a-InGaZnO (In:Ga:Zn = 1:1:4), In atom (bonded to 6 O; 3.76 Å from the defect) at interstitial H (charge -1; as a hydroxyl; nearest metals In at 2.5 Å, Zn at 2.7 Å, Zn at 2.7 Å, Zn at 2.7 Å and Zn at 2.7 Å) | LAK on r²SCAN geometries (remark: such values missed their lab check, which had only other elements; a learned potential made the glass; metals trap two of the electrons, and in HSE06 such forms are almost never as stable as charge +1; includes a lasting rearrangement of the glass) | ¹¹⁵In quadrupole coupling C_Q (eQV_zz/h): 105 MHz